crystal & space group & system & theory & result \\
\hline
zinc-blende CdTe & F-43m & As on Te's site next to interstitial H, charge 0, atom: Cd with 1 As at 2.62 Å and 3 Te at 2.86 to 2.87 Å, 2.6 Å from the defect & DFT (r2SCAN) & ground-state q_Bader(Cd) 0.58 e; shift in the QTAIM atomic charge of Cd from its value in the defect-free crystal -0.02 e \\
rhodium silicide & Pnma & migration of the Cd interstitial, cell setting with b < a < c & DFT (r2SCAN) & Bader charge of Cd in the lowest-energy configuration 0.42 e; m_Cd, lowest-energy state 0 μB; defect relaxation volume in the ground state 26.7 Å^3; closest Cd-Si contact in the lowest-energy structure 2.55 Å; closest Cd-Rh contact in the lowest-energy structure 2.66 Å \\
Pd2Si & P-62m & Cd migration by the interstitial mechanism & DFT (r2SCAN) & Bader charge of Cd in the lowest-energy configuration 0.39 e; m_Cd, lowest-energy state 0 μB; defect relaxation volume in the ground state 22.5 Å^3; closest Cd-Pd contact in the lowest-energy structure 2.59 Å; closest Cd-Si contact in the lowest-energy structure 2.75 Å \\
titanium disilicide & Fddd & vacancy-assisted Cd migration, on the Si sublattice, in a pair with one Si vacancy, cell setting with a < b < c & DFT (r2SCAN) & Bader charge of Cd in the lowest-energy configuration -0.16 e; m_Cd, lowest-energy state 0 μB; defect relaxation volume in the ground state 8.8 Å^3; closest Cd-Ti contact in the lowest-energy structure 2.65 Å; closest Cd-Si contact in the lowest-energy structure 2.71 Å \\
ditungsten carbide & P-31m & Cd replacing W & DFT (r2SCAN) & partial charge on cadmium from Bader analysis 0.50 e; local magnetic moment on Cd 0 μB; trace of the relaxation volume tensor 4.8 Å^3; minimum Cd-C distance 2.25 Å; minimum Cd-W distance 2.84 Å \\